We ran r2SCAN with HSE06 band edges on Ba3Si2B6O16 (space group P-1, No. 2) (remark: only lower bounds) and found that its n-type Fermi-level limit below the conduction band edge is 2.27 eV.
When KTaS5 (space group P21/c) is calculated with r2SCAN with HSE06 band edges, the n-type Fermi-level limit below the conduction band edge is 0.85 eV.
When magnesium orthotellurate (Mg3TeO6) (space group R-3, No. 148) is calculated with r2SCAN with HSE06 band edges (remark: only lower bounds), the n-type Fermi-level limit below the conduction band edge is 0.52 eV.
We ran r2SCAN with HSE06 band edges on calcium oxalate (CaC2O4) (space group Pmna, No. 53) (remark: only lower bounds) and found that its n-type Fermi-level limit below the conduction band edge is 0.33 eV.